Simulation summary

r²SCAN+rVV10 gives one K atom on free-standing monolayer 1H-WS2 with a vacancy of one W and all its six S neighbours (remark: not checked against measurements; the empty opening is metastable; leaving the opening costs more) an energy barrier for passing through the monolayer from the landing site of 1.41 eV.
PBEsol ΔSCF on r²SCAN+rVV10 geometries gives a surface Hf atom (bonded to 6 O, and to N of the adsorbate; 1.2 Å below the adsorbate-free surface's top heavy atom) beside reacted SiH2(NHtBu)2 (split into C4H12NSi (on Hf and O) and C4H10N (on Hf)) on bare m-HfO2(-111) surface (θ = 0.76 nm⁻²) (remark: its lab check passed, but had no case like this; other products may be lower; less sure for a transition metal in a compound) a hafnium 4f7/2 core-electron binding energy shift (ΔCEBE) from the same level in the substrate of -0.43 eV.